Calculated properties

## orthorhombic Cs$_2$Cu$_2$SnS$_4$ (Ibam)
r2SCAN results
mean atomic volume: 25.9 Å³/atom

## tetragonal Be$_{10}$P$_2$Se$_7$ (I$\bar{4}$m2)
r2SCAN+rVV10 results
calculated electronic band gap: 1.75 eV

## yavapaiite-type BaGe(PO$_4$)$_2$
DD-r2SCANH with spin-orbit coupling results
calculated electronic band gap: 8.78 eV

## trigonal Ni$_6$Be$_5$Si$_4$ (P31m)
r2SCAN results
mean atomic volume: 10.7 Å³/atom

## BaAu2Sb2 (I4/mmm)
r2SCAN, from the optical spectrum results
conduction-electron plasma energy: 5.69 eV

## monoclinic AgBiSbAs$_5$P$_8$ (P2$_1$/m)
r2SCAN results
D$_{calc}$: 4.22 g cm⁻³
signed distance to the hull of all other phases (positive above): 21 meV per atom
cohesion energy: 3.08 eV per atom

## lanthanum thallium nitride (La3TlN) (Pm-3m)
r2SCAN results
electrical resistivity of a square nanowire 8 nm wide at 300 K (r2SCAN): 59.0 uOhm cm

## tetragonal CaMg$_2$Cu$_2$ (I4/mmm)
phonons alone in PBEsol, at 300 K results
electron mean free path λ (300 K): 16.9 nm

## orthorhombic Ga$_2$AlP$_3$ (Cmc2$_1$)
r2SCAN results
calculated electronic band gap: 1.89 eV

## Na2BaSnS4 (I-42m)
r2SCAN results
D$_{calc}$: 3.35 g cm⁻³
cohesion energy: 3.81 eV per atom
lab value: Na2BaSnS4 (tetragonal, I-42d): density = 3.498 g/cm³ (single crystal, calculated from X-ray cell)

## BiTeBr (P3m1)
r2SCAN results
ion-clamped dielectric constant (r²SCAN): 9.18

## RbFeSe2 (P42/mmc)
r2SCAN+rVV10 results
mean atomic volume: 26.7 Å³/atom